First-principles data

With SevenNet-0 (machine-learned potential), we obtain for SrZrS2F2 in P4mm, tetragonal an energy of formation of -2.48 eV/atom.